## Cs2La2Bi2S [I4/mmm]
HSE06 hybrid DFT results
computed band gap: 0.00 eV

## HfVS$_{2}$Se$_{2}$, 2D sheet
DFT (PBEsol) results
computed band gap: 0.00 eV

## Mg$_{2}$YAg [F$\bar{4}$3m, No. 216]
r2SCAN meta-GGA results
computed band gap: 0.00 eV

## (1 0 0)-oriented SrPdSi$_{3}$ surface [I4mm, No. 107], 4.3 Å film
optPBE-vdW results
computed band gap: 0.00 eV

## (11$\bar{2}$0)-oriented Pt$_{2}$CuIn$_{4}$ surface [R$\bar{3}$m, No. 166], 6.4 Å film
HSE06 hybrid DFT results
computed band gap: 0.00 eV

## Zr$_{2}$CoNiSb$_{2}$ [I$\bar{4}$2d, No. 122]
r2SCAN meta-GGA results
computed band gap: 0.00 eV

## TaTeSe$_{3}$ [Ama2, No. 40]
HSE06 hybrid DFT results
computed band gap: 0.00 eV

## BeHg4Te5, (010) film, about 9 Å thick (on the ordered crystal's own axes), with S for the outermost Te
HSE06 hybrid DFT results
computed band gap: 1.23 eV

## Nb2CN [Cmc21], (110) surface, 12.4 Å film
HSE06 hybrid DFT results
computed band gap: 0.00 eV

## Li$_{2}$CuSn$_{2}$ [I4$_{1}$/amd, No. 141]
HSE06 hybrid DFT results
computed band gap: 0.00 eV

## Sc$_{4}$PN$_{3}$ [Pm$\bar{3}$m, No. 221]
r2SCAN meta-GGA results
computed band gap: 0.00 eV

## Co3Ni [Pmmn], (001) surface, 12.8 Å film
HSE06 hybrid DFT results
computed band gap: 0.00 eV

## Nb2V3Tl [Amm2]
HSE06 hybrid DFT results
computed band gap: 0.00 eV

## LaYRhCu, (110) thin film, about 10 Å thick
DFT (PBEsol) results
computed band gap: 0.00 eV

## (10$\bar{1}$1)-oriented VMo$_{6}$ surface [R$\bar{3}$m, No. 166], 3.7 Å film
DFT-LDA results
computed band gap: 0.00 eV

## ZnPbF$_{6}$ [R$\bar{3}$, No. 148]
HSE06 hybrid DFT results
computed band gap: 4.19 eV

## (0001)-oriented Cu$_{2}$Sn$_{3}$ surface [P6$_{3}$/mmc, No. 194], 18.8 Å film
r2SCAN meta-GGA results
computed band gap: 0.00 eV

## Mg$_{2}$Cd$_{3}$S$_{5}$ [R$\bar{3}$m, No. 166]
HISS results
computed band gap: 2.54 eV

## ScZrNi$_{2}$ [Fm$\bar{3}$m, No. 225]
PBEsol+DMFT results
computed band gap: 0.00 eV

## TaSnSe$_{4}$ [C2/m, No. 12], 2D sheet, 1 layer
rVV10 results
computed band gap: 0.00 eV

## Zn$_{2}$PCl [I$\bar{4}$2d, No. 122]
HSE06 hybrid DFT results
computed band gap: 2.86 eV

## MgAl$_{2}$SnO$_{6}$ [R3, No. 146]
HSE06 hybrid DFT results
computed band gap: 5.23 eV

## Cs$_{2}$K$_{2}$HgSb$_{2}$ [R$\bar{3}$m, No. 166]
HISS results
computed band gap: 1.45 eV

## IrCo3Ni [R3m], (11-20) surface, 3.8 Å film
DFT (PBEsol) results
computed band gap: 0.00 eV